DFT results

LDA gives CuZr (R-3m) a density of states within about 0.2 eV of the Fermi level of 1.029 states/eV per atom and a mean Fermi velocity of 4.026 10⁵ m/s.
HSE06+D3(BJ) gives C8H6O4 (P-1) (remark: without LO-TO splitting) a highest zone-center phonon of 3262 cm-1.
HSE06 gives As4Ca3Cd2 (#12) a density of states within about 0.2 eV of the Fermi level of 0.035 states/eV per atom.
LDA (VWN) gives Pb4S3Te (C2/m) (+1.5% uniaxial strain along [100]) a theoretical smallest direct gap of 0.440 eV.